Fe₆Al₂O (#225), spins 120° order
functional: DFT (LDA)
computed band gap: 0.00 eV